Computed values

Calculations on Sc2TiPt2In3 [Amm2] with r²SCAN yield a states at the Fermi level of 0.43 per eV per atom. With r2SCAN+rVV10, we obtain for MgIn12Bi7 [R-3] an electrons per atom (filled shells, In 5s) of 1.4, a band centre from the Fermi level (filled shells, In 5s) of -4.65 eV, an electrons per atom (filled shells, In 5p) of 1.7, an electrons per atom (filled shells, Bi 6s) of 1.8, a band centre from the Fermi level (filled shells, Bi 6s) of -10.71 eV and an electrons per atom (filled shells, Bi 6p) of 3.3.